Within r²SCAN, a Zn atom (bonded to 4 O; 3.01 Å from the defect) at an O vacancy holding two H (charge 0; as two H on metals; the missing O was bonded to 3 In and 1 Zn; nearest metals Zn at 1.9 Å, In at 2.2 Å, In at 2.2 Å, In at 2.3 Å and Zn at 3.0 Å) in amorphous InGaZnO4 (remark: not checked against measurements; a learned potential made the glass; with the core hole its sign may differ) is found to have an initial-state Zn 1s binding-energy shift (relative to its element's mean in the defect-free film) of 0.45 eV and an initial-state Zn 1s binding-energy shift (relative to the same atom without the defect) of -0.04 eV.